[r2SCAN-L] ScTiN in No. 187 (remark: doubtful: the average over energy may be far from the value at the Fermi level itself, and can even change the other way): DOS within ~0.2 eV of E_F = 0.469 states/eV per atom
[DFT-PBEsol] Pt2CuGa in No. 123, constrained to the Pt2CuAl lattice: DOS within ~0.2 eV of E_F = 0.191 states/eV per atom, Fermi-surface average of v_F = 5.832 10⁵ m/s, direction-averaged Drude plasma frequency = 4.026 eV, Drude ħω_p (ab-plane component) = 3.616 eV, unscreened plasma frequency along c = 4.740 eV, (ρλ)_avg over directions = 21.25 10⁻¹⁶ Ω m²
[hybrid DFT (HSE06)] ordered Pd4Te0.5S0.5 in No. 81, biaxially strained by -0.8% in the (001) plane: DOS within ~0.2 eV of E_F = 0.337 states/eV per atom, E(ε) − E(0) = 0.933 meV/atom, mean in-plane stress (negative in compression) = -1.190 GPa
[AM05] Nb2PtAl3 in No. 65, biaxially strained by +2% in the (001) plane: DOS within ~0.2 eV of E_F = 0.442 states/eV per atom
[DFT (LDA)] V3S2 in No. 139, pressure: 3 GPa: DOS within ~0.2 eV of E_F = 0.687 states/eV per atom
[optPBE-vdW] PrAuPb in No. 186: DOS within ~0.2 eV of E_F = 1.937 states/eV per atom, spin polarization near E_F = 87.68 %, maximum spin magnetic moment on a single atom = 2.083 μB
[DFT-PBEsol] Cu2Ag2Zn in No. 139: DOS within ~0.2 eV of E_F = 0.278 states/eV per atom
[DFT (LDA)] FeMn3B2 in No. 42, biaxially strained by +1% in the (001) plane: DOS within ~0.2 eV of E_F = 1.046 states/eV per atom, E(ε) − E(0) = 1.957 meV/atom, mean in-plane stress (negative in compression) = 3.664 GPa
[DFT (r2SCAN)] TaMo5 in No. 10, +2% strain applied along the [100] axis: DOS within ~0.2 eV of E_F = 0.480 states/eV per atom, E(ε) − E(0) = 5.387 meV/atom, uniaxial stress σ (positive in tension) = 5.405 GPa
[LAK] CoNi2Ge3 in No. 123: DOS within ~0.2 eV of E_F = 0.328 states/eV per atom, spin polarization near E_F = 13.82 %, maximum spin magnetic moment on a single atom = 1.212 μB
[hybrid DFT (HSE06)] TiNiAl2 in No. 63: DOS within ~0.2 eV of E_F = 0.344 states/eV per atom
[rev-vdW-DF2] L12 TiIr3: DOS within ~0.2 eV of E_F = 0.679 states/eV per atom, Fermi-surface average of v_F = 4.886 10⁵ m/s
[MS0] NbRuRhGa in No. 216: DOS within ~0.2 eV of E_F = 1.105 states/eV per atom, Fermi-surface average of v_F = 2.179 10⁵ m/s
[DFT (LDA)] AlB3P2Sb2 in Cmm2, at 3 GPa: DOS within ~0.2 eV of E_F = 0.036 states/eV per atom
[optB88-vdW] Sc3Pd2Ni in No. 123: DOS within ~0.2 eV of E_F = 0.643 states/eV per atom
[DFT-PBEsol] AgCuPS4 in No. 82, biaxially strained by -4.5% in the (001) plane: DOS within ~0.2 eV of E_F = 0.914 states/eV per atom, E(ε) − E(0) = 6.950 meV/atom, mean in-plane stress (negative in compression) = -0.619 GPa
[optB88-vdW] ZrCu2Zn in Fm-3m: DOS within ~0.2 eV of E_F = 0.359 states/eV per atom, Fermi-surface average of v_F = 5.351 10⁵ m/s
[PBEsol+D3] Mg2Ga in No. 189: DOS within ~0.2 eV of E_F = 0.315 states/eV per atom
[HSE12s+SOC] Au3CuAg2 in No. 12, +3% strain applied along the [010] axis: DOS within ~0.2 eV of E_F = 0.217 states/eV per atom, E(ε) − E(0) = 1.910 meV/atom, uniaxial stress σ (positive in tension) = 0.638 GPa
[DFT (r2SCAN)] Cu2CdPbS2Se2 in No. 5: DOS within ~0.2 eV of E_F = 0.218 states/eV per atom
[r2SCAN+SOC] TaSnSe2 in No. 187: DOS within ~0.2 eV of E_F = 0.389 states/eV per atom, Fermi-surface average of v_F = 5.326 10⁵ m/s
[DFT (LDA)] VWRhAu in No. 47: DOS within ~0.2 eV of E_F = 0.808 states/eV per atom, Fermi-surface average of v_F = 3.719 10⁵ m/s
[DFT (r2SCAN)] TiS in P63/mmc, +4.5% shear strain between [11-20] and [1-100]: DOS within ~0.2 eV of E_F = 0.551 states/eV per atom, Fermi-surface average of v_F = 2.792 10⁵ m/s, E(ε) − E(0) = 4.468 meV/atom, shear stress = 2.620 GPa
[PBEsol+D3(BJ)] ζ′-Au5Sn, -0.75% strain applied along the [0001] axis: DOS within ~0.2 eV of E_F = 0.287 states/eV per atom